First-principles data

Task: estimate the r2SCAN on HSE06 geometries result for a vacant aluminum site in sapphire (Al₂O₃) (charge 0, spin 3/2, about C3 symmetry, nucleus: Al with 6 O at 1.86 to 1.97 Å, 3.0 Å from the atom with the most spin, mean of 3 alike) (remark: the ground state is unsure).
Answer: quadrupole coupling eQVzz/h of ²⁷Al 1.32 MHz and net spin on the atom (in its Voronoi cell) -0.002 electrons

Task: estimate the PBEsol on HSE06 geometries result for a vacancy of N next to interstitial H in wurtzite AlN in P63mc (charge +1, spin 1/2, about C1 symmetry, nucleus: Al with 4 N at 1.88 to 1.90 Å, 3.02 Å from the atom with the most spin) (remark: this charge is never the stable one).
Answer: quadrupole coupling eQVzz/h of ²⁷Al -1.94 MHz and net spin on the atom (in its Voronoi cell) 0.007 electrons